First-principles data

Measurements on CdSe (P63mc) find an electron affinity of 4.95 eV (approximate value). The (10-10) surface plane of cadmoselite (cadmium selenide) (11.2 Å film) was studied in PBE, where its electron affinity (EA) equals 4.46 eV. Within PBE+D3(BJ), the neutral W vacancy (V$_{W}$) (next to 3 S and 3 Se) in ordered WS$_{1.5}$Se$_{0.5}$ [R3m] (24-atom cell) (remark: doubtful: the moment doesn't fit the electron count, so bands are partly filled on this k-mesh) is found to have a net μ$_{spin}$ per cell of 1.13 μ_B and a maximum local spin moment of 0.167 μ_B.